With r2SCAN, we obtain for Na2HgSiO4 (space group I-42m) an electronic permittivity of 3.38, a lowest optical vibration at Γ of 49 cm⁻¹, a highest vibration at Γ, with the longitudinal shift of 935 cm⁻¹ and a mean frequency of the polar vibrations of 86 cm⁻¹.
Calculations on Ba3Ge2As4 (space group P2_1/c) with r2SCAN yield an electronic permittivity of 10.23.
With B3LYP, we obtain for sodium tantalum oxide (space group R-3c) an electronic permittivity of 4.42, a lowest optical vibration at Γ of -90 cm⁻¹ and a highest vibration at Γ, with the longitudinal shift of 947 cm⁻¹.
With PBE0, we obtain for CaTe (space group Pm-3m) an electronic permittivity of 7.35, a lowest optical vibration at Γ of 81 cm⁻¹ and a highest vibration at Γ, with the longitudinal shift of 190 cm⁻¹.